crystal & case & functional & remark & result \\
\hline
incoming H atom adsorbed on Ru(10$\bar{1}$5) with 8.9 NH per nm² already on the surface & 1.35 nm² of surface per periodic cell & optB88-vdW//rev-vdW-DF2 & the same calculation in rev-vdW-DF2 missed its lab check on clean surfaces & formation energy relative to H$_{2}$(g) -0.46 eV; coverage-induced change in adsorption energy from the clean surface (positive if weaker) 0.15 eV \\
a-La$_{2}$O$_{3}$/a-SiO$_{2}$ interface with a nearby oxygen vacancy & distance to interface 1 = 6.0 Å, in a-SiO$_{2}$, Si coordination number 2, E$_{F}$ − E$_{VBM}$(a-La$_{2}$O$_{3}$) = 0, μ from the O$_{2}$ molecule & HISS & one site in one model; not checked against measurements & formation energy of the +2 charge state 4.57 eV; formation energy of the +1 charge state 5.65 eV; formation energy of the 0 charge state 6.00 eV; formation energy of the -1 charge state 12.92 eV; formation energy of the -2 charge state 17.90 eV \\
CNH2 adsorbed on Al-terminated Ni2Al3(10-11) & - & optB88-vdW//rev-vdW-DF2 & the same calculation in rev-vdW-DF2 missed its lab check & formation energy (gas-phase references: CH$_{4}$, NH$_{3}$, H$_{2}$) 0.93 eV \\
Ir(cyclo[C(CH2)CHCHCHCH])(cod) adsorbed on Ir(100) & cod: 1,5-cyclooctadiene & r2SCAN+rVV10//rev-vdW-DF2 & the same calculation in rev-vdW-DF2 missed its lab check; an adsorbate's ring lies on the surface, and has nearly left its metal & E$_{f}$ [reference phases: Ir(s), CH$_{4}$(g), H$_{2}$(g)] 11.25 eV \\
O interstitial defect in the vicinity of the orthorhombic Hf$_{0.5}$Zr$_{0.5}$O$_{2}$(100)/a-SiO$_{2}$ interface & 1.6 Å into the orthorhombic Hf0.5Zr0.5O2 from interface 2, bonded to 2 Hf + 1 O + 1 Zr at charge +2, bonded to 1 Hf + 2 Zr at charge -2, Fermi level at the VBM of orthorhombic Hf0.5Zr0.5O2, against O2 molecules & DFT (r2SCAN) & one site in one model; includes a wider rearrangement of the stack; the defect moves or rebonds away from this site; not checked against measurements & formation energy of the -1 charge state 2.64 eV; formation energy of the -2 charge state 3.48 eV \\
CF$_{3}$C(O)$_{2}$CHC(CF$_{3}$)O adsorbed on the Rh(100) surface & - & rev-vdW-DF2 & this method missed its lab check & formation energy with H$_{2}$O(g), CH$_{4}$(g), HF(g) and H$_{2}$(g) as reference species 8.78 eV \\
interstitial H near the interface of Si3N4 on GaN(1-100) & 0.0 Å into the GaN from interface 2, bonded to 1 N at charge +1, bonded to 1 Si at charge -1, Fermi level at the VBM of GaN, against H2 molecules & hybrid DFT (HSE06) & one site in one model; the defect moves or rebonds away from this site; the H stays a proton, with its electrons on the stack's own atoms; not checked against measurements & formation energy of the 0 charge state 1.41 eV \\
adsorbed CHCNH on θ-CuAl$_{2}$(101) with mixed Al/Cu termination & - & rev-vdW-DF2 & this method missed its lab check & formation energy (gas-phase references: CH$_{4}$, NH$_{3}$, H$_{2}$) 2.99 eV \\
interstitial H in amorphous In2O3 (in cells of 150 atoms) & mean over sites, Fermi level at the conduction band minimum, against ½H2 & DFT (r2SCAN) & a learned potential made the glass; not checked against measurements & energy required to form the defect in charge state +1 -1.44 eV; E$_{f}$ (q = -1, hydride only at q = -1) 1.90 eV \\
interstitial H in the HfSiO$_{4}$/Si(001) interface region & 0.2 Å into the amorphous HfSiO4 from interface 2, the lower (001) face of Si against HfSiO4, bonded to 1 O at charge +1, bonded to 1 Si at charge -1, Fermi level at the VBM of Si, against H2 molecules & HISS & one site in one model; not checked against measurements & formation energy of the 0 charge state 0.53 eV; formation energy of the -1 charge state 1.59 eV \\
BH$_{2}$ on B-precovered Mo(321) (16.2 B/nm²) & 1.11 nm² of surface per periodic cell & r2SCAN+rVV10//rev-vdW-DF2 & the same calculation in rev-vdW-DF2 missed its lab check on clean surfaces; the search may have missed a lower arrangement of the layer & formation energy ΔE$_{f}$ with respect to gaseous BH$_{3}$ and H$_{2}$ -2.30 eV; coverage-induced change in adsorption energy from the clean surface (positive if weaker) 0.66 eV \\
dmap adsorbed on Ni-terminated δ-Ni2Si(100) (axes b < a < c) precovered with 15.3 Si per nm² & 1.05 nm² cell, dmap: 1-dimethylamino-2-propoxide & optB88-vdW//rev-vdW-DF2 & the same calculation in rev-vdW-DF2 missed its lab check on clean surfaces & formation energy with CH$_{4}$(g), H$_{2}$O(g), NH$_{3}$(g) and H$_{2}$(g) as reference species 2.39 eV; coverage-induced change in adsorption energy from the clean surface (positive if weaker) -0.07 eV \\
interstitial O in amorphous In-Ga-Zn-O with an In:Ga:Zn atomic ratio of 5:1:6 & at a site where it rests at charge 0 as a peroxide ion, with O bonded to In at 2.17 Å, Zn at 2.21 Å, In at 2.55 Å, and O bonded to In at 2.13 Å, In at 2.38 Å, In at 2.41 Å, Fermi level at the conduction band minimum, against ½O2 & hybrid DFT (HSE06) & a learned potential made the glass; not checked against measurements, and a related check on crystals missed; one site in one model & energy required to form the defect in charge state -2 -0.98 eV \\
Al vacancy near the interface of SiO$_{2}$ on the polar faces of Al$_{0.25}$Ga$_{0.75}$N & 0.6 Å into the Al0.25Ga0.75N from interface 1, the metal face, (0001), of Al0.25Ga0.75N against SiO2, at a site bonded to 3 N + 1 O, Fermi level at the VBM of Al0.25Ga0.75N, against fcc Al & HISS & one site in one model; a broken-symmetry spin state; a hybrid's energy for a metal is a doubtful reference; not checked against measurements & formation energy of the 0 charge state 7.84 eV \\
SiHCl$_{2}$ on CH$_{3}$O-covered, Si-terminated NbSi$_{2}$(10$\bar{1}$2) (CH$_{3}$O coverage 7.8 nm⁻²) & 1.53 nm² of surface per periodic cell & optB88-vdW//rev-vdW-DF2 & the same calculation in rev-vdW-DF2 missed its lab check on clean surfaces; the surface itself rearranges & formation energy (gas-phase references: HCl, SiH$_{4}$, H$_{2}$) -1.14 eV; coverage-induced change in adsorption energy from the clean surface (positive if weaker) 1.37 eV \\
interstitial O near the interface of amorphous HfO2 on amorphous SiO2 & 5.0 Å into the amorphous SiO2 from interface 1, bonded to 1 O + 1 Si at charge 0, bonded to 2 Si at charge -2, Fermi level at the VBM of amorphous HfO2, against O2 molecules & HISS & one site in one model; not checked against measurements & formation energy of the 0 charge state 1.29 eV; formation energy of the -1 charge state 5.38 eV; formation energy of the -2 charge state 9.59 eV \\
CH2OH adsorbed on Si-terminated HfSi(210) (axes b < c < a) & - & RPBE//rev-vdW-DF2 & the same calculation in rev-vdW-DF2 missed its lab check & formation energy (gas-phase references: CH$_{4}$, H$_{2}$O, H$_{2}$) 1.67 eV \\
interstitial H near the interface of SiO2 on the polar faces of 4H-SiC (model 3) & 4.7 Å into the 4H-SiC from interface 2, the C face, (000-1), of 4H-SiC against SiO2, bonded to 1 C at charge +1, bonded to 3 Si at charge -1, Fermi level at the VBM of 4H-SiC, against H2 molecules & DFT (r2SCAN) & one site in one model; not checked against measurements & formation energy of the +1 charge state 1.06 eV; formation energy of the 0 charge state 2.98 eV; formation energy of the -1 charge state 3.91 eV \\
Cu(CH3CH(CH2)CH3) adsorbed on Al/Cu-terminated η2-CuAl(001) (axes b < c < a) & - & rev-vdW-DF2 & this method missed its lab check & E$_{f}$ [reference phases: Cu(s), CH$_{4}$(g), H$_{2}$(g)] 2.22 eV \\
N on O's site near the interface of amorphous SiO2 on amorphous InGaZnO4 & 2.5 Å into the amorphous InGaZnO4 from interface 1, at a site bonded to 1 Ga + 1 In + 1 Zn, Fermi level at the VBM of amorphous InGaZnO4, against N2 molecules and O2 molecules & HISS & one site in one model; a nearby site is lower; a lower state of another sort isn't counted; includes a wider rearrangement of the stack; not converged with the cell's size; an unsure charge correction; not checked against measurements & formation energy of the +4 charge state -4.07 eV \\
interstitial oxygen near the interface between amorphous Al$_{2}$O$_{3}$ and the underlying amorphous InGaZn$_{4}$O$_{7}$ & a-InGaZn$_{4}$O$_{7}$, 5.7 Å from interface 1, neighbours 1 Ga + 2 Zn at q = +1, 3 Ga at q = -2, E$_{F}$ = VBM of a-InGaZn$_{4}$O$_{7}$, μ from the O$_{2}$ molecule & DFT (r2SCAN) & one site in one model; includes a wider rearrangement of the stack; the defect moves or rebonds away from this site; not converged with the cell's size; its depth differs with its charge; not checked against measurements & formation energy of the -2 charge state 2.24 eV \\
In vacancy near the interface of Al$_{2}$O$_{3}$ on cation-terminated In$_{0.5}$Ga$_{0.5}$As(001) & 6.4 Å into the In0.5Ga0.5As from interface 2, the lower cation-terminated (001) face of In0.5Ga0.5As against Al2O3, at a site bonded to 4 As, Fermi level at the VBM of In0.5Ga0.5As, against tetragonal In & hybrid DFT (HSE06) & one site in one model; the defect moves or rebonds away from this site; a hybrid's energy for a metal is a doubtful reference; not checked against measurements & formation energy of the +3 charge state 2.51 eV; formation energy of the +2 charge state 3.15 eV; formation energy of the +1 charge state 2.87 eV; formation energy of the 0 charge state 3.57 eV \\
an O vacancy near the interface of amorphous Y2O3 on amorphous SiO2 & 3.0 Å into the amorphous SiO2 from interface 1, at a site bonded to 2 Si, Fermi level at the VBM of amorphous Y2O3, against O2 molecules & HISS & one site in one model; not checked against measurements & formation energy of the +1 charge state 4.04 eV; formation energy of the 0 charge state 5.04 eV \\
H interstitial near the a-SiO$_{2}$/β-Ga$_{2}$O$_{3}$($\bar{2}$01) interface & 5.2 Å into the β-Ga2O3 from interface 2, bonded to 1 O at charge +1, bonded to 2 Ga at charge -1, Fermi level at the VBM of β-Ga2O3, against H2 molecules & hybrid DFT (HSE06) & one site in one model; not checked against measurements & formation energy of the +1 charge state -2.73 eV; formation energy of the -1 charge state 5.09 eV \\